DFT results

| compound | symmetry | system | theory | result |
|---|---|---|---|---|
| HfSTe | P3m1 | +1% uniaxial strain along [11-20] | PBE+D3(BJ) | lattice parameter a 3.739 Å; cell parameter along the c axis 6.230 Å; density ρ 7.401 g cm⁻³; ⟨d_NN⟩ 2.645 Å; smallest first-neighbour distance of sulfur 2.529 Å; maximum first-shell S–neighbour separation r_max 2.534 Å |
| NaBiSe2 | P4/mmm | - | PBE+D3 | relative energy E_rel (reference: R-3m ordering) 111.3 meV per atom |